{"formula": "gaseous Ta(iPr)F4⁻", "case": "doublet, anion of: tetrafluoro(isopropyl)tantalum", "xc": "ωB97X-D3(BJ)", "maximum bond angle θ(F-Ta-F) [deg]": 162}